| crystal | symmetry | experimental value | theory | formation energy from the elements [eV atom⁻¹] |
|---|---|---|---|---|
| MnV5Nb2SiB4 | No. 124 | - | r2SCAN | -0.71 |
| HfNiY3N5 | No. 12 | - | r2SCAN | -1.57 |
| Fe12LuB6 | No. 166 | - | r2SCAN | -0.18 |
| CrGa2ScSe6 | No. 8 | - | r2SCAN+rVV10 | -0.98 |
| IrTi3Sc2O12 | No. 3 | - | r2SCAN+U | -2.87 |
| AlTaCu2 | No. 4 | - | r2SCAN | -0.20 |
| Fe3O4 | No. 10 | Fe3O4 (magnetite, α, Fd-3m): formation enthalpy -1118.4 kJ/mol (298 K) | r2SCAN+U | -1.62 |
| Mg5RhC6N12 | No. 12 | - | r2SCAN | -0.55 |
| Co4Mn2B3 | No. 51 | - | r2SCAN | -0.26 |
| Sn3SbAs | No. 166 | - | r2SCAN+rVV10 | -0.02 |
| WAl2O5 | No. 58 | - | r2SCAN | -2.71 |
| Hf2SnO6 | P21/c | - | r2SCAN+rVV10 | -3.19 |
| VMg3CaO5 | No. 160 | - | r2SCAN+U | -2.87 |
| Li4Y3BiF16 | P-4 | - | r2SCAN | -3.74 |
| Ga2TeSe2 | No. 109 | - | r2SCAN+rVV10 | -0.60 |
| TaSn2O6 | No. 5 | - | r2SCAN+rVV10 | -2.31 |